Simulation summary

| compound | system | theory | remark | result |
|---|---|---|---|---|
| α-quartz SiO2(0001) with 9.7 geminal silanols per nm² | etch step (*O)SiCl3 + HCl(g) → *OH + SiCl4(g) (HCl breaking the last Si-O back bond; once the site has reacted with 1 HCl), 1.44 nm² cell | HSE06-D3(BJ)//r2SCAN+rVV10 with a ωB97M-V cluster correction | not checked against measurements | initial-state adsorption energy E_ad (negative for binding) -0.34 eV; relative energy of the separated products (separated reactants = 0) 0.11 eV; energy of the adsorbed products relative to the separated reactants -0.45 eV; desorption energy of the gas-phase product 0.56 eV |
| fluorinated (0001)-oriented alpha-phase Al2O3, fluorine areal density 10.2×10¹⁴ cm⁻² | ligand transfer F* + Zn(C2H5)2 → C2H5* + ZnF(C2H5), which hands C2H5 to a top Al atom (originally bonded to 2 O and 2 F), 1.37 nm² cell | rev-vdW-DF2//r2SCAN+rVV10 | not checked against measurements; the starting site has a lower form | binding energy of the reactant on the surface before reaction (negative if bound) -0.51 eV; ΔE_r from isolated reactants to desorbed products 0.37 eV; reaction energy before product desorption, relative to the separated reactants -0.54 eV; product desorption energy 0.91 eV |
| β-Si3N4(0001) surface with 6.0 NH2/nm² and 6.0 NH/nm² | reaction N-GaEt2* + N2H4 → N-GaEt(NHNH2)* + C2H6 (co-reactant's ligand exchange; following N-H* + GaEt3 → N-GaEt2* + C2H6; the grafted Ga is bonded to one N and one NH2 of the surface), 1.50 nm² cell | HSE06-D3(BJ)//r2SCAN+rVV10 with a CCSD(T) cluster correction | not checked against measurements | reactant E_ad (negative for exothermic adsorption) -0.55 eV; ΔE from infinitely separated reactants to infinitely separated products -0.61 eV; ΔE (separated reactants → adsorbed products, before desorption) -0.89 eV; desorption energy of the gas-phase product 0.28 eV |
| otherwise H-saturated Ge(001)(2×1) | reaction SiHCl3(g) → SiHCl2* + Cl* (dissociative adsorption; SiHCl2 goes to the Ge atom and Cl to the Ga atom) at the two atoms of one dimer (bare Ge and bare Ga), 2.56 nm² cell | RPBE//r2SCAN+rVV10 | not checked against measurements | pre-reaction adsorption energy, negative when bound 0.37 eV; E_rxn (product vs. separated reactants) -0.53 eV |
| mono-F-terminated Ge(110), one F per top-layer Ge | etch step Cl2(g) → Cl (on its neighbour Ge) + Cl (on the site's own Ge), with the surface's Ge-Ge (the named bond) parted (the first reaction of Cl2 near the Ge-Ge chain bond of (*Ge)(*GeF)GeF2; once the site has reacted with 1 F2), 1.36 nm² cell | RPBE//r2SCAN+rVV10 | not checked against measurements | binding energy of the reactant on the surface before reaction (negative if bound) 0.12 eV; product energy with respect to the separated reactants -0.95 eV |
| H-terminated Si(100)-(2×1) with one H per dimer atom | reaction Si-H* + AlMeCl2 → Si-AlCl2* + CH4 (ligand exchange on a hydrogen-ended surface), 1.18 nm² cell | r2SCAN+rVV10 | not checked against measurements | reactant E_ad (negative for exothermic adsorption) -0.67 eV; ΔE from infinitely separated reactants to infinitely separated products -0.59 eV; ΔE (separated reactants → adsorbed products, before desorption) -0.79 eV; desorption energy of the gas-phase product 0.19 eV |
| otherwise clean InAs(001)-β2(2×4) surface | reaction AsH2C(CH3)3(g) + Cl* → AsHC(CH3)3* + HCl(g) (exchange with a surface group; the molecule's H atom bonds to the surface group's Cl atom, and the rest of the molecule stays on the surface) at a surface In atom at the trench's edge, a neighbouring As bears H, 2.96 nm² cell | rev-vdW-DF2//r2SCAN+rVV10 | not checked against measurements | pre-reaction adsorption energy, negative when bound -0.84 eV; reaction energy after desorption of the gaseous product, relative to the separated reactants 0.78 eV; reaction energy ΔE, separated reactants → adsorbed products (before desorption) 0.28 eV; desorption energy of the gaseous product 0.50 eV |
| GaF3 in amorphous form | ligand transfer F* + TiCl4 → Cl* + TiFCl3, which hands Cl to a top Ga atom (originally bonded to 5 F), 1.39 nm² cell | RPBE//r2SCAN+rVV10 | not checked against measurements; a ligand has nearly transferred in the adsorbed state; one site of one small amorphous model | binding energy of the reactant on the surface before reaction (negative if bound) 0.23 eV |
| clean (001) surface of GaAs in the β2(2×4) structure | reaction PH2C(CH3)3(g) → PHC(CH3)3* + H* (dissociative adsorption) at the two atoms of one dimer (bare As and bare As), the dimer is a top one, 2.55 nm² cell | RPBE//r2SCAN+rVV10 | not checked against measurements; the adsorbed state is at another site | pre-reaction adsorption energy, negative when bound -0.29 eV |
| fluorinated w-ZnO(10-10) (11.9 F/nm²) | ligand transfer F* + PCl3 → Cl* + PFCl2, which hands Cl to a top Zn atom (originally bonded to 4 F and 1 O), 1.34 nm² cell | HSE06-D3(BJ)//r2SCAN+rVV10 | not checked against measurements; the surface is metastable, as it has a lower form | binding energy of the reactant on the surface before reaction (negative if bound) -0.61 eV; reaction energy before product desorption, relative to the separated reactants -0.62 eV; ΔE_r between separated reactants and separated products, surface in its lowest-lying structure found -0.92 eV |
| OH-terminated β-Ga2O3(010) with 5.8 terminal OH/nm² plus 5.8 bridging OH/nm² | reaction O-H* + Ta(NMe2)5 → O-Ta(NMe2)4* + HNMe2 (first ligand exchange), 1.37 nm² cell | r2SCAN+rVV10 | not checked against measurements | pre-reaction adsorption energy, negative when bound -1.16 eV; reaction energy from separated reactants to separated products, best site found -1.51 eV |
| clean GaP(110) surface | etch step CH2F2(g) → CH2F (on 1 P) + F (on 1 Ga) (CH2F2 breaking its C-F bond), 1.25 nm² cell | r2SCAN+rVV10 | not checked against measurements | binding energy of the reactant on the surface before reaction (negative if bound) -0.41 eV; product energy with respect to the separated reactants -1.33 eV |
| hydroxylated bixbyite In2O3(111), with 3.4 bridging OH per nm² | reaction O-H* + Sn(OMe)4 → O-Sn(OMe)3* + MeOH (first ligand exchange), 1.78 nm² cell | HSE06-D3(BJ)//r2SCAN+rVV10 | not checked against measurements | pre-reaction adsorption energy, negative when bound -3.44 eV; reaction energy after desorption of the gaseous product, relative to the separated reactants -1.80 eV; reaction energy from separated reactants to separated products, best site found -2.03 eV; reaction energy ΔE, separated reactants → adsorbed products (before desorption) -2.41 eV; desorption energy of the gaseous product 0.62 eV |